With rev-vdW-DF2//r2SCAN+rVV10, we obtain for the reaction Hf(NMe2)3* → Hf(NMe2)2* + NMe2* (further dissociation; following Hf(NMe2)4 → Hf(NMe2)3* + NMe2*; the grafted Hf is bonded to one N of the surface) on pristine TiN(100) surface (1.16 nm² cell) (remark: not checked against measurements; its electronic state is in doubt; other bonds change too) a reaction energy, E(products) − E(reactants) of 0.79 eV.
Calculations on tricarbonyl(trimethylenemethane)ruthenium adsorbed on a full inhibitor layer of bis(dimethylamino)dimethylsilane (bound by SiMe2(NMe2)2 + H* → SiC4H12N* + C2H7N; 1.8 per nm²), less one molecule per cell, on OH-terminated amorphous Al$_2$O$_3$ (7.2 OH nm⁻²) (1.11 nm² cell, gas at 10 Pa) with transition-state theory on ωB97M-V//r2SCAN+rVV10 (remark: not checked against measurements; one patch of a glass that a learned potential made; the slab has a lower form; with estimated vibrations) yield a log10 of the equilibrium fractional coverage by the intact molecule at 250 °C, ignoring reactions of -6.1.
With r²SCAN, we obtain for the antiphase boundary with (112) as its boundary plane in cubic GaP (gallium monophosphide) in F$\bar{4}$3m (after sliding sideways from the ideal structure, mean of two inequivalent boundaries) (remark: not checked against measurements; the two boundaries charge each other, so it depends on their spacing) a fault energy per unit area of 874 mJ/m².
Calculations on a Si dangling bond (backed by three Si) near the interface of Si2N2O on Si(001) (1.0 Å into the Si from interface 2, total charge +1, reaction: Si-H → bare Si + H in a nearby bond) with r²SCAN (remark: one path at one site in one model; the products have a lower arrangement; the same calculation in HSE06 missed its lab check) yield an energy of the transition state relative to the final state of 0.39 eV.
Calculations on a free pair of neutral lithium and chromium atoms (lowest electronic state found, relative to the separate atoms) with scalar-relativistic ωB97M-V (remark: not checked against measurements) yield a V(r = 1.3 Å) of 5.580 eV, a V(r = 1.4 Å) of 3.802 eV, a V(r = 1.5 Å) of 2.528 eV, a V(r = 1.6 Å) of 1.576 eV, a V(r = 1.8 Å) of 0.282 eV and a V(r = 2 Å) of -0.477 eV.
With a collision-limit estimate on CCSD(T)//PBE0-D3(BJ), we obtain for the gas-phase reaction HfCl3(NSi2H6) → HfCl3 + NSi2H6 (NSi2H6: disilylamido) (remark: not checked against measurements) a maximum possible log10 k∞ at 200 °C, k∞ in s⁻¹ of -34.4, a maximum possible log10 k∞ at 300 °C, k∞ in s⁻¹ of -25.0 and a maximum possible log10 k∞ at 400 °C, k∞ in s⁻¹ of -18.4.
With r2SCAN + transition-state theory, we obtain for V_O defect in amorphous In-Ga-Zn oxide, In/Ga/Zn = 1/3/2 (168-atom sample no. 5) (remark: a learned potential made the glass; not checked against measurements) a log10 of the defect diffusivity in cm²/s, charge +2, 100 °C of -22.1, a log10 of the defect diffusivity in cm²/s, charge +2, 200 °C of -17.6, a log10 of the defect diffusivity in cm²/s, charge +2, 300 °C of -14.7 and a log10 of the defect diffusivity in cm²/s, charge +2, 400 °C of -12.6.
Calculations on Ca-doped polar orthorhombic Hf$_{0.5}$Zr$_{0.5}$O$_2$ (Pca2₁) with Ca on 3.12% of cation sites and charge-compensating vacancies on 1.56% of O sites (clamped to the polar phase's (111) plane at +1% biaxial strain, in its own lowest orientation, one quasi-random Zr16Hf15CaO63 cell) with r2SCAN+rVV10 yield a mean q$_B$(Ca) of 1.58 e, a mean q$_B$(Hf) of 2.73 e, a mean q$_B$(Zr) of 2.69 e and a mean q$_B$(O) of -1.36 e.
With r2SCAN+rVV10, we obtain for the reaction CH3* + H* → CH2* + H2(g) (elimination from an adsorbed fragment; the group's H leaves with the other site's H) at two neighbouring top atoms (C-CH3 and C-H) on 4H-SiC(000$\bar{1}$) with all other surface sites terminated by H (0.98 nm² cell) (remark: not checked against measurements) a reaction energy to the separated products of 3.95 eV, a reaction energy (to the adsorbed products, before desorption) of 3.88 eV and a desorption energy E$_{des}$ of the gaseous product of 0.07 eV.
Calculations on an unsupported 6-cation-layer Hf$_{0.5}$Zr$_{0.5}$O$_2$ (010) slab cleaved from the monoclinic P21/c phase (Hf and Zr in alternate planes, with 2 H2O taken up on each face per 27 Å² cell) with HSE06 on r2SCAN+rVV10 geometries (remark: this method missed its lab check; sensitive to the arrangement of H; the k-mesh can miss a band edge) yield an E$_{vac}$ − E$_{VBM}$(bulk) averaged over both surfaces of 6.74 eV.
With rev-vdW-DF2, we obtain for SiCl* on Si-terminated t-MoSi$_2$(112) (remark: this method missed its lab check; the surface itself rearranges) a formation energy taking SiH$_4$(g), HCl(g) and H$_2$(g) as reference states of -1.10 eV.
Calculations on Ta(C2H5)F4 adsorbed on Al-terminated Al3Ta(110) with RPBE//rev-vdW-DF2 (remark: the same calculation in rev-vdW-DF2 missed its lab check; some starts fell apart, so it may be short-lived) yield a ΔE$_{form}$ (ref. Ta(s), CH$_4$(g), HF(g), H$_2$(g)) of -3.10 eV.
Calculations on the recoil ejection of F from the surface of initially bare α-quartz SiO2(0001), closed by siloxane bridges, then modified (added HF: 0.7 per nm²) (kick along the outward normal to the F atom, which has 1 F-Si bond to the surface and is outermost, 1.44 nm² cell at 0 K) with r2SCAN+rVV10 on r2SCAN geometries (remark: not checked against measurements) yield a frozen-geometry removal energy E$_{rem}$ of neutral F of 7.09 eV.
Calculations on an O atom (bonded to 2 In, 1 Ga and 1 Zn; to 3 In and 1 Zn without the defect; 3.08 Å from the defect) at interstitial H (charge -1; as a hydroxyl; nearest metals Zn at 2.4 Å, Ga at 2.7 Å, In at 2.8 Å, In at 2.9 Å and Zn at 3.3 Å) in amorphous InGaZnO4 with r²SCAN (remark: not checked against measurements; a learned potential made the glass; metals trap two of the electrons, and in HSE06 such forms are almost never as stable as charge +1; includes a lasting rearrangement of the glass; without the cell's charged background, about 0.2 eV higher per unit of positive charge; with the core hole its sign may differ) yield an initial-state O 1s core-level shift (CLS) from the mean O binding energy in the defect-free film of -0.60 eV and a ΔE$_B$(O 1s, initial state) with respect to the same site in the defect-free cell of -0.41 eV.
Calculations on an H on metal at interstitial H (charge -1) in indium zinc oxide (amorphous, 5 In per 1 Zn) with r²SCAN (remark: such values missed their lab check, which had only other elements; a learned potential made the glass; some sites include a lasting rearrangement of the glass; most sites probably have a lower form) yield a ²H C_Q magnitude (mean of 8 sites) of 0.046 MHz, an unsigned quadrupolar coupling C_Q of the ²H nucleus, lowest value among 8 sites of 0.027 MHz, a ²H nuclear quadrupole coupling constant C_Q (absolute value, maximum over 8 sites) of 0.071 MHz and a standard deviation (1σ) of the magnitude of the ²H quadrupolar coupling constant C_Q over 8 sites of 0.013 MHz.
With HISS, we obtain for an N vacancy near the interface of Si3N4 on the polar faces of Al0.25Ga0.75N (2.3 Å into the amorphous Si3N4 from interface 2, the N face, (000-1), of Al0.25Ga0.75N against Si3N4, at a site bonded to 3 Si, Fermi level at the VBM of Al0.25Ga0.75N, against N2 molecules) (remark: one site in one model; a nearby site is lower; a lower state of another sort isn't counted; the defect moves or rebonds away from this site; not checked against measurements) a ΔE$_f$, charge state +1 of -0.25 eV and a ΔE$_f$, charge state 0 of 3.21 eV.